DFT results

crystal, space group, method, "theoretical smallest direct band-gap energy Eg,dir [eV]"
BeMn2O4, P21/c, r²SCAN+U, 0.76